DFT results

With DFT-HSE06, we obtain for F on O's site in α-quartz GeO2 (P3121) (remark: this method missed its lab check) a highest stable defect charge state of 1 e and a lowest stable defect charge state of -1 e.
Calculations on a free-standing 3.01 nm thick (111) film of RuAl (Pm-3m) (35 atomic layers, both faces Al-terminated, 300 K, current along [10-1], by projection on atomic spheres) with DFT-r2SCAN yield a ballistic conductance projected onto layer 1 from the top (Al), normalised to the total of 0.7 %, a ballistic conductance projected onto layer 2 from the top (Ru), normalised to the total of 6.5 %, a ballistic conductance projected onto layer 3 from the top (Al), normalised to the total of 0.2 %, a ballistic conductance projected onto layer 4 from the top (Ru), normalised to the total of 4.6 %, a ballistic conductance projected onto layer 5 from the top (Al), normalised to the total of 0.2 % and a ballistic conductance projected onto layer 6 from the top (Ru), normalised to the total of 5.1 %.
With PBEsol ΔSCF on r2SCAN+rVV10 geometries, we obtain for an F atom (bonded to Cl; one of 2 alike) of intact adsorbed ClF3 on amorphous Al2O3 with 7.2 OH groups/nm² (at a coverage of 0.90/nm²) (remark: not checked against measurements; one small patch, and a learned potential made the glass; the surface is metastable, as it has a lower form; at best metastable, as a reacted form is lower; less sure, as electrons probably drifted into a level that the hole pulls down) an E_B(F 1s) − E_B(F 1s of gaseous ClF3, site bonded to Cl at 1.71 Å) of -1.78 eV.
With transition-state theory on r2SCAN+rVV10, we obtain for NH3 adsorbed on a full inhibitor layer of (dimethylamino)trimethylsilane (bound by SiMe3(NMe2) → SiC5H14N* + ½ H2; 1.9 per nm²) on clean (0001) surface of ruthenium (1.57 nm² periodic slab model) (remark: this method missed its lab check on layers' densities and losses) an Arrhenius activation energy for molecular desorption (250 °C) of 0.71 eV, a lg(A/s⁻¹) for desorption of the undissociated molecule, T = 250 °C of 16.4, a log10 of the molecular desorption rate constant in s⁻¹ at 150 °C of 7.9, a log10 of the molecular desorption rate constant in s⁻¹ at 250 °C of 9.6, a log10 of the molecular desorption rate constant in s⁻¹ at 350 °C of 10.6 and a log10 of the molecular desorption rate constant in s⁻¹ at 450 °C of 11.4.
With HSE06 on r2SCAN geometries, we obtain for an O atom (bonded to 2 Ga and 1 Zn; 2.88 Å from the defect) at an O vacancy holding two H (charge 0; as two H on metals; the missing O was bonded to 2 Ga and 1 Zn; nearest metals Ga at 1.7 Å, Ga at 1.9 Å, Zn at 2.0 Å, Zn at 3.8 Å and In at 3.9 Å) in amorphous InGaZnO4 (a-InGaZnO4) (remark: such values missed their lab check; a learned potential made the glass) an oxygen-17 quadrupolar coupling C_Q of 4.99 MHz.
With rev-vdW-DF2//r2SCAN+rVV10, we obtain for the etch step PF3(g) → F (on 1 Zr) + PF2 (on 1 O and 2 Zr) (PF3 breaking its P-F bond) on bare (-111)-oriented monoclinic ZrO2 surface (lateral cell size: 1.33 nm²) (remark: not checked against measurements; the path starts from an adduct) a pre-reaction adsorption energy (negative = favorable) of -1.25 eV.
With DFT-HSE06, we obtain for an O atom (bonded to 3 Al at 1.72 to 1.86 Å; 1.7 Å into the amorphous Al2O3 from the interface) in a stack of Al2O3 on In0.5Ga0.5As(001) (cation-term.) (remark: one small model of the interface; the alloy is an ordered stand-in) an O IAO charge (ground state) of -0.92 e.
With rev-vdW-DF2//r2SCAN+rVV10, we obtain for an inhibitor layer of octylphosphonic acid (bound by OctPO3H2 → PC8H18O3* + ½ H2) on clean (111) surface of copper (1.48 nm² periodic slab model) (remark: r2SCAN+rVV10 missed its lab check on layers' densities and losses) a reaction energy per newly adsorbed molecule as the surface density rises from 4 to 4.7 molecules/nm² of -1.42 eV, a reaction energy per newly adsorbed molecule as the surface density rises from 4.7 to 5.4 molecules/nm² of -1.04 eV and a reaction energy per newly adsorbed molecule as the surface density rises from 5.4 to 6.1 molecules/nm² of 1.65 eV.
With transition-state theory on PBE0-D3(BJ), we obtain for the gas-phase reaction IrCl(PF3)2 + H2 → IrH(PF3)2 + HCl (remark: not checked against measurements; the saddle lies below the separated products; oxidative addition wasn't searched) a log10 of the pseudo-first-order rate constant in s⁻¹ at 100 Pa of co-reactant and 200 °C of -3.4, a log10 of the pseudo-first-order rate constant in s⁻¹ at 100 Pa of co-reactant and 300 °C of -1.3 and a log10 of the pseudo-first-order rate constant in s⁻¹ at 100 Pa of co-reactant and 400 °C of 0.2.
With ωB97X-D3(BJ), we obtain for the transition state of the gas-phase reaction CoCp(CO) + Si(NH2)4 → CoH(NHSi(NH2)3)Cp(CO) (singlet path; second reactant: a molecular model of an amino group; surface modeled: silicon nitride) a magnitude of the imaginary vibrational frequency of 985 1/cm and a sum of Hirshfeld atomic charges Σq over the fragment from reactant 1 of 0.13 e.
With DFT-r2SCAN, we obtain for vacancy-mediated Ag diffusion in TiAlN2 (No. 141) (alloy with ordered site occupancy, diffusing atom at a N lattice site, forming a pair with a missing N atom) (remark: this method missed its lab check) an E_a for diffusion at constant c_v of 2.48 eV.
Calculations on a single gas-phase pair of neutral Rh and Pb atoms (ΔE = E_pair − ΣE_atom, lowest electronic state identified) with scalar-relativistic PBE0 (remark: not checked against measurements; lacks spin-orbit coupling, which matters here) yield an interaction energy at a separation of 1.8 Å of 6.573 eV, an interaction energy at a separation of 2 Å of 0.568 eV, an interaction energy at a separation of 2.2 Å of -1.626 eV and an interaction energy at a separation of 2.4 Å of -2.238 eV.
With optB88-vdW//rev-vdW-DF2, we obtain for the reaction CCC* → C2* + C* on Al-terminated θ-CuAl2(001) (remark: not checked against measurements; the surface itself rearranges) a ΔE of reaction with adsorbates at infinite separation of 0.09 eV.
With DFT-HSE06, we obtain for an O vacancy with added 2 F near the interface of amorphous SiO2 on amorphous InGaZnO4 (model 2) (1.7 Å into the amorphous SiO2 from interface 1) (remark: one site in one model) a M_tot (spin) for charge state 0 of 0.00 μ_B.
Calculations on the gas-phase dissociation BF2(NH2) → BF2 + NH2 with PBE0-D3(BJ)//ωB97X-D3(BJ) (remark: not checked against measurements) yield a ΔE_diss(0 K) of 5.69 eV.
With HSE06 on r2SCAN+rVV10 geometries, we obtain for a polar o-phase (Pca21) HfO2 (001) film with 6 layers of metal ions and vacuum on both sides (polar axis: c, substitution: O → 2 F, substitutions per face per cell: 1, cell area: 26 Å², face labels: by as-cut polarization) (remark: not checked against measurements; the film left that phase as it relaxed, and what it became depends on the search; rough, as the bare film leaves this phase) an E_sub per substitution of 2 F for one O on the pristine slab, using HF and producing H2O (negative when energetically favoured) of -2.336 eV.